{"compound": "4H-carborundum", "system": "Be_Si-Cl_C pair, 4H polytype, charge 0, spin 1/2, on the hexagonal site of C and the quasi-cubic site of Si, about C1 symmetry, nucleus: Si with 3 C at 1.83 Å, 1 Cl at 2.50 Å and 3 Si at 2.63 to 2.65 Å, with the most spin", "method": "HSE", "site spin magnetisation (Voronoi-cell integration) [electrons]": 0.320, "s-orbital spin population in the atom's PAW sphere [electrons]": 0.014, "p-orbital spin population in the atom's PAW sphere [electrons]": 0.135, "d contribution to the site's PAW-sphere spin magnetisation [electrons]": 0.014}
{"compound": "lone F adatom on W-terminated WC(0001) with nothing else adsorbed", "method": "RPBE", "remark": "not checked against measurements", "Ead, free-atom reference (negative for exothermic adsorption) [eV]": -4.616}
{"compound": "carbon dangling bond (three silicon neighbors) with added hydrogen near the interface between SiO2 and the polar faces of 4H-SiC (model 3)", "system": "0.9 Å from the SiO2/4H-SiC(000-1) C-face interface (interface 2), on the 4H-SiC side", "method": "HSE", "remark": "one site in one model; a lower structure may be missing; this method missed its lab check", "energy to release H into an interstitial site 5.0 Å into 4H-SiC, Fermi level at the 4H-SiC valence-band maximum [eV]": 2.66, "binding energy (bound if positive) versus interstitial H at a depth of 5.0 Å in 4H-SiC, Fermi energy at mid-gap of 4H-SiC [eV]": 4.23, "H binding energy, interstitial reference 5.0 Å into the 4H-SiC (positive = bound), n-type limit with EF at the 4H-SiC CBM [eV]": 1.92}
{"compound": "bare bixbyite In2O3(111)", "system": "Cl atom (bonded to Hf, and to In of the surface) of intact adsorbed HfCl4, coverage 0.56 per nm²", "method": "r²SCAN ΔSCF on r²SCAN+rVV10 geometries", "remark": "not checked against measurements; partly dissociated, with a bond stretched by over 18%; at best metastable, as a reacted form is lower", "Cl 2p3/2 BE shift (reference: Cl attached to Hf in HfCl4 vapor) [eV]": -2.39, "Cl 2p3/2 CLS in the initial-state approximation, relative to Cl bonded to Hf in isolated HfCl4 molecules [eV]": -0.80, "final-state contribution to the Cl 2p3/2 core-level shift relative to Cl bonded to Hf in gas-phase HfCl4 [eV]": -1.59}
{"compound": "monoclinic zirconium oxide", "system": "Sr_Zr-V_O pair, charge -1, spin 1/2, on the O site with 3 Zr at a mean 2.09 Å, about C1 symmetry, nucleus: Zr with 7 O at 2.04 to 2.29 Å, 3.53 Å from the atom with the most spin", "method": "r²SCAN on HSE06 geometries", "remark": "hardly checked against measurements for such a metal; much of the isotropic part may be the PAW potential's error; the isotropic part is numerically unsure by about 3 MHz; the orbital term is left out, and may be large; the isotropic part lacks core polarization; in a test radical the isotropic part was over 25% off the all-electron value", "⁹¹Zr Fermi contact term A_iso [MHz]": -8.48}
{"compound": "MoS2/α-In2Se3 heterostructure (monolayer on polar monolayer)", "system": "√7×√7 on 2×2 cells, rotated by 19°, the polar layer strained to fit, the polar layer's dipole away from MoS2, which lies on its sixfold side", "method": "rev-vdW-DF2", "remark": "not checked against measurements; sensitive to the choice of valence shells", "interlayer binding energy Eb [meV/Å^2]": 16.07, "interlayer distance between facing atomic planes [Å]": 3.210}
{"compound": "lone B ad-atom on Pd(111)", "method": "RPBE", "remark": "the same calculation in r2SCAN+rVV10 missed its lab check on barriers; the slab's magnetism may be an artefact", "activation energy for adatom hopping along the easiest direction [eV]": 0.312}
{"compound": "ScAl", "space_group": "Pm-3m, #221", "system": "La_Sc defect", "method": "PBEsol on r²SCAN geometries", "remark": "not checked against measurements; may not be converged with the cell's size", "La impurity formation energy, referenced to bulk La and bulk Sc [eV]": 0.90}
{"compound": "(-111) facet of monoclinic HfO2 hydroxylated to 2.3 terminal and 2.3 bridging OH sites per nm²", "system": "band of the torsion of OH bonded to Hf (one mode per cell) at the reacting site before the step O-H* + Ru(EtCp)(dmpd) → O-Ru(EtCp)* + Hdmpd (dmpd = 2,4-dimethylpentadienyl), computational cell 1.3 nm² in area", "method": "GGA-PBEsol", "remark": "not checked against measurements", "surface-normal component of the infrared intensity per cell [km/mol]": 38}
{"compound": "SiO2(101) (α-cristobalite, 4.9 single silanols/nm²)", "system": "band of the O-H stretch of hydrogen-bonded OH bonded to Si (the lower in wavenumber of 2 such; one mode per cell) at the reacting site after the step Hf-O-H* + AlMe3 → Hf-O-AlMe2* + CH4 (earlier: HfCl4 binds at O-H and loses Cl as HCl, then H2O replaces the grafted group's Cl with OH, releasing HCl (three times)), computational cell 1.6 nm² in area", "method": "GGA-PBEsol", "remark": "not checked against measurements; the product may have lower forms; rough, from few k-points", "in-plane infrared intensity Ix + Iy per cell [km/mol]": 1400}
{"compound": "a-GaZnO (Ga:Zn = 1:1)", "system": "14 non-hydroxyl O atoms (those within 4 Å of the defect) at interstitial H (charge -1; as a hydroxyl; nearest metals Ga at 2.4 Å, Zn at 2.5 Å, Zn at 2.5 Å, Ga at 2.8 Å and Ga at 3.0 Å)", "method": "r²SCAN", "remark": "not checked against measurements; a learned potential made the glass; metals trap two of the electrons; without the cell's charged background, about 0.2 eV higher per unit of positive charge", "initial-state ⟨EB(defect) − EB(no defect)⟩ for the O 1s level of the same atoms [eV]": -0.03}
{"compound": "initially clean α-Al2O3(0001) after substitution of O by 2 F (0.7 nm⁻²)", "system": "recoil ejection of F from the surface, F sitting 2.33 Å below the top atom, 3-fold coordinated to substrate Al, one run after a 14.97 eV kick straight out along the normal, lateral cell area 1.37 nm², 0 K", "method": "r²SCAN molecular dynamics", "potential energy change ΔV at 4.42 fs along the trajectory [eV]": 0.89, "potential energy change ΔV at 9.07 fs along the trajectory [eV]": 3.00, "potential energy change ΔV at 13.37 fs along the trajectory [eV]": 5.12, "potential energy change ΔV at 19.34 fs along the trajectory [eV]": 5.76, "potential energy change ΔV at 26.07 fs along the trajectory [eV]": 5.87, "potential energy change ΔV at 34.82 fs along the trajectory [eV]": 6.74}
{"compound": "a-InZnO (In:Zn = 5:1)", "system": "O atom (bonded to 3 In and 1 Zn; 3.68 Å from the defect) at interstitial H (charge -1; as a hydroxyl; nearest metals In at 2.6 Å, In at 3.0 Å, In at 3.0 Å, In at 3.3 Å and In at 3.3 Å)", "method": "LAK on r²SCAN geometries", "remark": "such values missed their lab check; a learned potential made the glass; the structure isn't a minimum in HSE06; it may ionize in a larger cell; metals trap two of the electrons, and in HSE06 such forms are almost never as stable as charge +1; includes a lasting rearrangement of the glass", "¹⁷O quadrupole coupling constant (C_Q) [MHz]": -2.83}
{"compound": "Ta4N5", "space_group": "I4/m, #87", "system": "H interstitial migration, over-barrier hopping only, fastest axis, only slightly anisotropic, in H2 at 1 bar, treated as a dilute solid solution with no compound precipitating", "method": "r²SCAN + harmonic transition-state theory", "remark": "not checked against measurements", "log₁₀ of the permeability Φ (atoms m⁻¹ s⁻¹) at 100 °C": -24.6, "log₁₀ of the permeability Φ (atoms m⁻¹ s⁻¹) at 400 °C": -4.9, "log₁₀ of the permeability Φ (atoms m⁻¹ s⁻¹) at 800 °C": 4.2}
{"compound": "In-Ga-Zn oxide (amorphous, 4:2:3 metal atomic ratio)", "system": "O atom (of a hydroxyl; neighbours In at 2.13 Å (which has 5 O), Zn at 2.16 Å (4 O), In at 2.22 Å (5 O); H at 0.976 Å; 0.98 Å from the defect) at interstitial H (charge +1; as a hydroxyl; nearest metals In at 2.6 Å, In at 2.7 Å, Zn at 2.9 Å, In at 3.2 Å and In at 3.3 Å)", "method": "r²SCAN with half a core hole", "remark": "such values missed their lab check; a learned potential made the glass", "O K-edge XANES onset shift (same atom, with defect minus without) [eV]": 2.58, "O K-edge XAS centroid shift vs. the same atom in the defect-free structure [eV]": 1.49}
{"compound": "amorphous Al2O3 on β-Ga2O3(-201)", "system": "added F atom (bonded to 2 Al at 1.78 to 1.79 Å with an angle of 152°; 1.2 Å into the amorphous Al2O3 from the interface) at an O vacancy with added 2 F (charge 0; 0.9 Å into the amorphous Al2O3 from the interface) in a stack", "method": "HSE06 ΔSCF", "remark": "atoms' shifts narrowly missed their lab check; one small model of the interface; the glass has partly ordered", "core-level F 1s binding energy (from the valence band maximum of β-Ga2O3, calibrated to one measured line) [eV]": 683.03}